interstitial O2 in a-InGaZnO4 (cooling rate 3 K/ps), mean over sites beside voids by DFT-HSE06 (remark: a learned potential made the glass; not checked against measurements, and a related check on crystals missed) -> effective electron correlation energy (U) 0.22 eV